Q: What does DD-PBE0 give for an interstitial O<sub>2</sub> in amorphous InGaZnO_x (In:Ga:Zn = 5:1:6) (adjacent to a void, where the 0 charge state is a spin-triplet O<sub>2</sub> molecule with one O coordinated to no cation and the other to Zn at 2.32 Å, Fermi energy at the conduction band edge, with respect to gaseous O<sub>2</sub>) (remark: a learned potential made the glass; not checked against measurements, and a related check on crystals missed; without dispersion; one site in one model; includes a lasting rearrangement of the glass)?
A: The energy required to form the defect in charge state -2 is -0.49 eV.

Q: What does LAK ΔSCF on r2SCAN geometries give for the nearest metal to an H on metal at interstitial H (charge -1) in amorphous In-Ga-Zn oxide (In:Ga:Zn = 1:2:1) (remark: not checked against measurements; a learned potential made the glass; without the cell's charged background, about 0.2 eV higher per unit of positive charge; most sites include a lasting rearrangement of the glass; most sites probably have a lower form)?
A: The average Ga 2p chemical shift at 15 gallium sites from the mean gallium binding energy in the defect-free film is -0.29 eV, the lower end of the range of Ga 2p binding-energy shifts ΔE<sub>b</sub> at 15 Ga sites (zero at the Ga mean of the film without defects) is -0.72 eV, the Ga 2p chemical shift with respect to the average Ga 2p binding energy in the defect-free film, highest of 15 sites where that atom is gallium is 0.32 eV, the average Ga 2p BE shift for the 7 sites with 3 O and 1 H nearest neighbors (vs. the Ga mean in the defect-free film) is -0.31 eV, the average Ga 2p BE shift for the 8 sites with 4 O and 1 H nearest neighbors (vs. the Ga mean in the defect-free film) is -0.28 eV and the average Zn 2p chemical shift at 12 zinc sites from the mean zinc binding energy in the defect-free film is -0.04 eV.

Task: estimate the PBEsol on rescaled r2SCAN geometries result for cubic AlOs (Pm-3m) (remark: not checked against measurements).
Answer: bulk Sharvin conductance per unit area in the [100] direction at 300 K 1.27 ×10¹⁵ S/m²

Task: estimate the HSE06 ΔSCF on r2SCAN geometries result for an O atom (neighbours Ga at 1.91 Å (which has 3 O), Ga at 2.06 Å (6 O), In at 2.16 Å (4 O), In at 2.29 Å (6 O); 3.27 Å from the defect) at an O vacancy holding one H (charge -1; as H on metal; the missing O was bonded to 1 In, 2 Ga and 1 Zn; nearest metals Ga at 1.8 Å, In at 1.9 Å, Ga at 2.3 Å, Zn at 2.3 Å and Ga at 3.5 Å) in amorphous mixed oxide of indium, gallium and zinc in the atomic proportions 3:2:1 (remark: not checked against measurements; a learned potential made the glass; metals trap two of the electrons, and in HSE06 such forms are almost never as stable as charge +1; without the cell's charged background, about 0.2 eV higher per unit of positive charge).
Answer: O 1s core-level shift (CLS) from the mean O binding energy in the pristine film 0.12 eV

Q: What does rev-vdW-DF2 give for the reaction Ni(CH2CHCH2)(Cp)* → Ni(CH2CHCH2)* + (Cp)* on Al-terminated Ni2Al3(10-11) (remark: this method puts whole depositions too far uphill)?
A: The ΔE<sub>rxn</sub> (species adsorbed separately) is -2.86 eV.

Q: What does binary-encounter-Bethe (BEB) theory on Hartree-Fock orbitals with an ωB97M-V threshold give for gaseous Ti(NMe2)3(O2CH) (name: tris(dimethylamido)(formato)titanium) (remark: not checked against measurements)?
A: The maximum total EI cross section is 30.6 Å² and the electron energy E<sub>max</sub> at peak ionization cross section is 80 eV.

Task: estimate the r2SCAN with a full core hole result for an O atom (neighbours Ga at 1.86 Å (which has 4 O), Ga at 1.99 Å (4 O), In at 2.09 Å (6 O)) in amorphous InGaO_x (In/Ga = 1/5) (quenched sample no. 3, free of defects, convolved with a 1 eV broadening function, energies calibrated on the observed peak of ZnO) (remark: such values missed their lab check; a learned potential made the glass).
Answer: X-ray absorption onset E<sub>onset</sub> at the O K edge (0.25 Mb criterion) 532.00 eV, center of gravity of the O K-edge absorption from 528 to 548 eV 538.49 eV, 1st peak energy in O K-XANES (of 3 peaks) 533.8 eV, O K-edge NEXAFS peak energy (2nd peak out of 3) 539.0 eV and O K-edge photoabsorption peak location (no. 3 of 3) 541.3 eV

Task: estimate the HSE06 result for a P–Ti defect pair (PSi–TiHf) in zircon-type hafnium silicate (charge -2, spin 1/2, about C1 symmetry, nucleus: O with 1 Si at 1.62 Å, 1 Ti at 2.05 Å and 1 Hf at 2.21 Å, 2.05 Å from the atom with the most spin).
Answer: oxygen-17 hyperfine interaction tensor eigenvalue closest to zero 3.48 MHz, principal component of A(¹⁷O) with the second-largest magnitude 6.25 MHz, ¹⁷O principal hyperfine coupling constant (largest in magnitude) 8.41 MHz and core contribution to the ¹⁷O Fermi contact term -0.04 MHz